Compound & Symmetry & Method & Result \\
\hline
LaY$_2$Co$_2$B$_2$C$_3$ & I4/mmm, no. 139 & r²SCAN & N(E) within ~0.2 eV of E$_F$ 0.530 states/eV per atom; spin polarisation near the Fermi level -46.74 %; largest local magnetic moment (spin contribution) 0.869 μB \\
Zr$_2$Al$_3$Ni & R$\bar{3}$m, no. 166 & BEEF-vdW & N(E) within ~0.2 eV of E$_F$ 1.016 states/eV per atom \\